Simulation summary

- hexagonal Li3Zn2Sn4 [P6_3/mmc, no. 194], relaxed using the r2SCAN functional: r²SCAN + spin-orbit coupling product ρλ of resistivity and mean free path (constant mean free path, along a) 27.8 ×10⁻¹⁶ Ω m², product ρλ of resistivity and mean free path (constant mean free path, along c) 63.8 ×10⁻¹⁶ Ω m², product ρλ of resistivity and mean free path (constant mean free path, from the conductivity's mean over directions) 34.2 ×10⁻¹⁶ Ω m²